Simulation summary

crystal	symmetry	system	theory	remark	average Fermi velocity [×10⁵ m/s]
LuTe3	Cmcm	r2SCAN structure, axes a < c < b	LAK	without dispersion, so weakly bound layers or chains may lie too far apart	15.9
PdLi$_{3}$	Fm$\bar{3}$m, no. 225	crystal structure from r2SCAN	LAK	-	9.37
SrAl2H2	P-3m1	r2SCAN structure	r²SCAN with spin–orbit coupling	-	5.37
Sc2BC2	I4/mmm	r2SCAN structure	r2SCAN	-	4.74
PtTe	R-3m	r2SCAN structure	HSE06	without dispersion, so weakly bound layers or chains may lie too far apart	9.75
K6ZnBi5	Pmmn, orthorhombic	geometry optimized at the r²SCAN level, axis convention a < c < b	r²SCAN with spin–orbit coupling	without dispersion, so weakly bound layers or chains may lie too far apart; its Fermi surface is small, so slight doping could change this greatly	3.18
Pb$_{3}$Ba	R$\bar{3}$m, no. 166	crystal structure from r2SCAN	PBEsol	-	6.73
C15 HfW2	Fd-3m	r2SCAN structure	LAK	-	7.22